DFT results

Task: estimate the PBE+rVV10L result for a Pb3SeTe2(110) slab [I4/mmm] (film thickness 12.7 Å).
Answer: calculated Eg^dir 1.018 eV